DFT results

When a nanosheet of InGaTe<sub>2</sub> (P6<sub>3</sub>mc) (1 layer) is calculated with PBE+D4 (remark: doubtful), the electron affinity is 3.85 eV.

When the (11-20) surface of InGaP2 (P3m1) (4.0 Å film) is calculated with DFT-PBEsol, the electron affinity is 3.84 eV.

We ran DFT-PBE on a (001) slab of HfO<sub>2</sub> (about 13 Å thick, with S for the outermost O) and found that its electron affinity is 4.16 eV.

When the (110) surface of SnGeO4 (I41md) (7.0 Å film) is calculated with PBE+D3, the electron affinity is 6.54 eV.

When InGaZnO<sub>4</sub>(11-20) (R3m) (5.0 Å film) is calculated with DFT-PBE, the electron affinity is 4.75 eV.

We ran DFT-r2SCAN on a (110)-oriented surface of hafnon (HfSiO<sub>4</sub>) (4.7 Å film) and found that its electron affinity is 3.60 eV.

When a (110) slab of InP (about 8 Å thick) is calculated with DFT-PBEsol, the electron affinity is 3.95 eV.

When Ag<sub>4</sub>WO<sub>4</sub>(001) (I4/mmm) (9.7 Å film) is calculated with DFT (LDA), the electron affinity is 4.23 eV.

When monoclinic ZrO<sub>2</sub>(001) (5.2 Å film) is calculated with PBE0@PBE, the electron affinity is 2.08 eV. In experiments on ZrO2 (phase not stated), the electron affinity is 2.4 eV.

We ran DFT-PBE on InGaAsSb(11-20) (R3m) (6.6 Å film) and found that its electron affinity is 4.42 eV.

When a nanosheet of SnPtSe<sub>4</sub> (P2/c) (1 layer) is calculated with rev-vdW-DF2, the electron affinity is 4.73 eV.

When a neutral S vacancy in a sheet of SnSSe (36-atom cell) is calculated with DFT-PBE (remark: doubtful), the electron affinity is 5.24 eV.

When 4H-SiC(10-10) (10.7 Å film, hydrogen-capped) is calculated with PBE+D3, the electron affinity is 2.45 eV.

When the (11-20) surface of InGaS3 (R3c) (6.4 Å film) is calculated with PBEsol+D3(BJ), the electron affinity is 4.81 eV.

When the (11-20) surface of CuPt-ordered InGaSb2 (R3m) (8.9 Å film) is calculated with HSE06+D3(BJ), the electron affinity is 3.66 eV.

When a sheet of 1T-SnSe2 (P-3m1) (2 layers) is calculated with HSE06@PBE, the electron affinity is 5.12 eV. Measurements on SnSe2 (P-3m1) find an electron affinity of 5.18 eV (n-type).